## HfOs (Pm-3m)
GGA-PBE results
formation energy from the elements: -0.7 eV per atom
experiment: formation enthalpy -93.4 kJ/mol

## Fe2Ce3O9 (P4/mmm)
r²SCAN results
formation energy from the elements: -2.9 eV per atom

## Rh2MgU (Fm-3m)
r²SCAN results
formation energy from the elements: -0.5 eV per atom

## LiAuF4 (lithium tetrafluoroaurate) (C2/c)
HSE results
formation energy from the elements: -1.8 eV per atom